DFT results

Crystal	Space group	System	Functional	Remark	Result
Sc3Ir2Cu	Cmmm, #65	-	HSE12	-	DOS within ~0.2 eV of E_F 0.409 states/eV per atom
PbO2	C2/m, #12	+3% axial strain in the [010] direction	rev-vdW-DF2	-	DOS within ~0.2 eV of E_F 0.169 states/eV per atom
VMoSi2C4	P3m1, #156	under 4 GPa pressure	DFT-HSE06	-	DOS within ~0.2 eV of E_F 0.276 states/eV per atom
BaNi3	R-3m	-1% uniaxial strain along [0001]	r2SCAN+rVV10	-	DOS within ~0.2 eV of E_F 0.790 states/eV per atom; average band velocity magnitude at E_F 3.200 10⁵ m/s; E(ε) − E(0) 0.737 meV/atom; axial stress under uniaxial loading (tensile positive) -1.286 GPa
ScPd2AgGa2	P-3m1	-	DFT-PBEsol	-	DOS within ~0.2 eV of E_F 0.424 states/eV per atom; Hill shear modulus 40.69 GPa; E_Hill 110.3 GPa; C11 228.5 GPa; C12 116.6 GPa; C13 89.15 GPa
cubic Pt3Al	-	-	mBEEF	-	DOS within ~0.2 eV of E_F 0.571 states/eV per atom; average band velocity magnitude at E_F 4.064 10⁵ m/s
Y2In	P6_3/mmc, #194	[1-100] axis strained by +2.4%, remaining dimensions unchanged	DFT-r2SCAN	-	DOS within ~0.2 eV of E_F 1.251 states/eV per atom; E(ε) − E(0) 4.177 meV/atom; axial stress under uniaxial loading (tensile positive) 1.979 GPa
Ti3Rh5	P4/mmm	-	DFT-HSE06	-	DOS within ~0.2 eV of E_F 0.478 states/eV per atom
VCu	P4/mmm, #123	at the lattice parameters of VPt	TM	-	DOS within ~0.2 eV of E_F 1.357 states/eV per atom; average band velocity magnitude at E_F 3.083 10⁵ m/s
TiNb3C4	Pm-3m, #221	-	DFT-r2SCAN	-	DOS within ~0.2 eV of E_F 0.319 states/eV per atom
TaNb3AsN3	Pmm2, #25	-	DFT-PBEsol	-	DOS within ~0.2 eV of E_F 0.431 states/eV per atom; Hill shear modulus 107.8 GPa; E_Hill 284.6 GPa; Poisson's ratio ν_H in the Hill approximation 0.321; polycrystalline longitudinal sound velocity 6.470 km/s; isotropic aggregate V_S 3.325 km/s
YFe2SiP	I4mm, #107	-	HISS	-	DOS within ~0.2 eV of E_F 0.272 states/eV per atom; Hill shear modulus 132.9 GPa; E_Hill 315.0 GPa; C11 396.0 GPa; C12 83.43 GPa; C13 83.77 GPa
CoBiS	Pmn2_1, #31	(010) in-plane biaxial strain of +2.25%	rev-vdW-DF2	-	DOS within ~0.2 eV of E_F 0.462 states/eV per atom; E(ε) − E(0) 9.319 meV/atom; mean biaxial stress (tension positive) 3.655 GPa
La6In2NO	Fm-3m, #225	-	DFT-HSE06	doubtful	DOS within ~0.2 eV of E_F 0.367 states/eV per atom
CaCu4P2	R-3m	+0.5% biaxial strain in the (0001) plane	DFT-HSE06	-	DOS within ~0.2 eV of E_F 0.099 states/eV per atom; E(ε) − E(0) 0.578 meV/atom; mean biaxial stress (tension positive) 1.199 GPa
TaVMn	Imma, #74	-	WC	-	DOS within ~0.2 eV of E_F 1.021 states/eV per atom